First-principles data

When Hf2PdH2 (I4/mmm) is calculated with PBEsol with the coupling to phonons, the Sommerfeld coefficient γ is 14.51 mJ/(mol K²).
We ran PBEsol with the coupling to phonons on tetragonal Zr$_{2}$PdH$_{2}$ (I4/mmm, no. 139) and found that its Sommerfeld coefficient γ is 10.21 mJ/(mol K²).